monoclinic hafnium oxide (space group P2<sub>1</sub>/c), O monovacancy adjacent to C incorporated on the O sublattice, charge -1, spin 1/2, on the O site with 4 Hf at a mean 2.20 Å and the O site with 3 Hf at a mean 2.08 Å, about C1 symmetry by HSE06 => sum of C atomic spin populations 0.06 electrons, sum of Hf atomic spin populations 0.67 electrons, sum of O atomic spin populations 0.28 electrons